{"compound": "B3Al2As5", "space_group": "C2", "system": "Ge substituting for B (site 2 of 2), 16.7% Ge", "method": "DFT (PBE)", "a-axis length [Å]": 11.52, "b-axis lattice constant [Å]": 5.293, "unit-cell edge length c [Å]": 8.259, "avg. dopant–NN distance (4 neighbors) [Å]": 2.483, "relative change in mean atomic volume [%]": 5.640}